According to HSE06, ScTiAl6 (P4/mmm) has a density of states within about 0.4 eV of the Fermi level of 0.326 states/eV per atom.
According to mTASK, the point defect V_Ti^× (next to 3 N) in Ti8N4O (P-4m2) (26-atom simulation cell) has a density of states within about 0.4 eV of the Fermi level of 0.501 states/eV per atom.
At the TM level, TlCuF3 (I4/mcm) shows a density of states within about 0.4 eV of the Fermi level of 0.277 states/eV per atom.
At the r2SCAN level, a neutral O interstitial in Sr4RuFeO8 (Cmmm) (28-atom cell) shows a density of states within about 0.4 eV of the Fermi level of 0.102 states/eV per atom, a spin polarisation near the Fermi level of 54.96 %, a net spin moment of the cell of 15.66 μB and a largest spin moment on one atom of 3.879 μB.
At the HISS level, the point defect I_S in LaCu2Bi2S2O4 (C2/m) (1 in every 8 substituted) shows a density of states within about 0.4 eV of the Fermi level of 0.187 states/eV per atom.
At the PBEsol level, the point defect Si_Co^× (12-fold site) in Co6ZrSi4 (P-6m2) (33-atom simulation cell) shows a density of states within about 0.4 eV of the Fermi level of 0.624 states/eV per atom.
At the PBEsol level, Fe2CoGa (P4/mmm) shows a density of states within about 0.4 eV of the Fermi level of 0.820 states/eV per atom, a spin polarisation near the Fermi level of -57.73 % and a largest spin moment on one atom of 2.454 μB.
According to vdW-DF2, Sr2AuZn3 (Fmmm) has a density of states within about 0.4 eV of the Fermi level of 0.622 states/eV per atom.
At the TASK level, Sc6Sb3AsSe2 (C2/m) shows a density of states within about 0.4 eV of the Fermi level of 0.377 states/eV per atom.
According to rVV10, V substituting for Pt (next to 5 S and 1 Se) in Pt4S3Se3Te2 (P1) (1 in 8) has a density of states within about 0.4 eV of the Fermi level of 0.381 states/eV per atom, a spin polarisation near the Fermi level of 22.22 %, a net spin moment of the cell of 2.006 μB and a largest spin moment on one atom of 1.802 μB.
According to r2SCAN, the point defect Ni_Si (site 3 of 3) in Pd4GeSi3 (Pm) (1 in every 12 substituted) (remark: doubtful: the average over energy may be far from the value at the Fermi level itself, and can even change the other way) has a density of states within about 0.4 eV of the Fermi level of 0.265 states/eV per atom.
At the HSE06 level, the point defect V_Ge^× (4-fold site) in Sr2Pt4NiGe3 (P-4m2) (30-atom simulation cell) shows a density of states within about 0.4 eV of the Fermi level of 0.455 states/eV per atom.
At the BEEF-vdW level, the point defect Sb_Ta in AlB2-type TaB2 (P6/mmm) (12.5% Sb substitution) shows a density of states within about 0.4 eV of the Fermi level of 0.335 states/eV per atom.
According to HSE06, La2Fe2SiGe3 (Pm) has a density of states within about 0.4 eV of the Fermi level of 0.358 states/eV per atom.
At the r2SCAN level, the point defect V_Rh^× in HfRhSi (Pnma) (24-atom simulation cell) shows a density of states within about 0.4 eV of the Fermi level of 0.585 states/eV per atom.
According to HISS, LaYP2 (P4/mmm) has a density of states within about 0.4 eV of the Fermi level of 0.033 states/eV per atom.
According to PBEsol, the point defect Se_P (site 4 of 5) in Nb8AsP7 (Amm2) (1 in every 14 substituted) has a density of states within about 0.4 eV of the Fermi level of 0.284 states/eV per atom.
At the WC level, Ag6Cu (Fmmm) shows a density of states within about 0.4 eV of the Fermi level of 0.258 states/eV per atom.
According to HISS, a neutral B interstitial in W3CoB3 (Cmcm) (42-atom cell) has a density of states within about 0.4 eV of the Fermi level of 0.248 states/eV per atom.
At the r2SCAN level, the point defect Ca_Y^× in CaYIr2Ga (C2) (35-atom simulation cell) shows a density of states within about 0.4 eV of the Fermi level of 0.461 states/eV per atom.
According to r2SCAN+SOC, the point defect Pb_In in TiAuIn2 (P4/mmm) (1 in every 16 substituted) has a density of states within about 0.4 eV of the Fermi level of 0.516 states/eV per atom.
According to r2SCAN+D3(BJ)-ATM, the point defect Ca_Ba in Ba2PdCuAl6 (R-3m) (1 in every 8 substituted) has a density of states within about 0.4 eV of the Fermi level of 0.267 states/eV per atom.
At the PBEsol level, a neutral Zn interstitial in LaZnGa3 (I4mm) (25-atom cell) shows a density of states within about 0.4 eV of the Fermi level of 0.324 states/eV per atom.
According to r2SCAN, Cd substituting for Al in PdAl (P213) (1 in 16) has a density of states within about 0.4 eV of the Fermi level of 0.292 states/eV per atom.
At the HSE06 level, the point defect Cl_S (next to 3 W) in a sheet of TaW2SnS8 (1 in every 32 substituted) shows a density of states within about 0.4 eV of the Fermi level of 0.165 states/eV per atom.
According to LDA, Fe7B3 (P63mc) has a density of states within about 0.4 eV of the Fermi level of 1.006 states/eV per atom, a spin polarisation near the Fermi level of -18.55 % and a largest spin moment on one atom of 1.848 μB.
According to rMS-RPBEl, the point defect C_B in CaBSi (P-6m2) (8.33% C substitution) has a density of states within about 0.4 eV of the Fermi level of 0.300 states/eV per atom.
According to r2SCAN, Fe2C (Pbcm) has a density of states within about 0.4 eV of the Fermi level of 0.552 states/eV per atom, a spin polarisation near the Fermi level of -46.04 % and a largest spin moment on one atom of 2.562 μB.
At the SG4 level, Y7Ga3N2 (P2/m) shows a density of states within about 0.4 eV of the Fermi level of 0.455 states/eV per atom.
According to OFR2, the point defect Na_Ba in cubic perovskite BaMoO3 (Pm-3m) (12.5% Na substitution) has a density of states within about 0.4 eV of the Fermi level of 0.368 states/eV per atom.
At the PBEsol level, Zr5Ti3N8 (Cmm2) shows a density of states within about 0.4 eV of the Fermi level of 0.374 states/eV per atom.
According to GFN1-xTB (tight binding), the point defect V_Se^× (site 4 of 4) in WTiMo2Se8 (Imm2) (24-atom simulation cell) has a density of states within about 0.4 eV of the Fermi level of 0.464 states/eV per atom.